DFT results

| Crystal | Space group | Method | Result |
|---|---|---|---|
| trigonal HfSSe | No. 156 | HSE06 | computed band gap 1.52 eV |
| monoclinic ClNd₄O₈PSi₂ | No. 11 | r2SCAN | K0 86 GPa |